H_i near the SiO₂/Si(001) interface in model 2, d = 7.3 Å into Si from interface 1, 2-fold Si coordination for q = +1, 1-fold for q = -1
functional: HISS
remark: one site in one model; a metastable level in HSE06; its depth differs with its charge; the same calculation in HSE06 missed its lab check
E(0/-1) − E_V, with E_V of Si: 0.93 eV